Calculated properties

Calculations on initially unpassivated silicon (111), 2×2 adatom model with rest atoms, after adsorbing 3.9 chlorine atoms per nm² (1.53 nm^2 surface supercell) with r2SCAN+rVV10 (remark: from a provisional projection) yield a ⟨ICOHP⟩ of intact Si–Si back bonds, before modification, surface Si sites taking up 1 added Cl of -4.62 eV and a bond-averaged ICOHP for intact back bonds from surface Si with 1 added Cl to neighboring Si, after modification of -4.48 eV.